Calculated properties

| crystal | case | functional | remark | dopant segregation energy referenced to the central layers of the film (negative values favour segregation) [eV per Al] |
|---|---|---|---|---|
| a free-standing (101) film of 6 cation layers cut from tetragonal (P42/nmc) ZrO2 | indexed on a 3.6 × 3.6 × 5.2 Å cell, with 2 H2O taken up on each face, doped with 2 Al for Zr and 1 O vacancy per 45 Å² cell, dopants in the outermost cation layer | r²SCAN+rVV10 | this method missed its lab check; includes a lasting rearrangement of the host; the doped film is only metastable with the dopants in the middle | -0.996 |